Simulation summary

1. matlockite-type BaIF: r²SCAN+rVV10 nearest-neighbour bond length d(Ba–F) 2.68 Å, nearest-neighbour bond length d(Ba–I) 3.58 Å
2. Mn(BH4)2 (P-4n2): r²SCAN and HSE06 low-frequency dielectric constant 5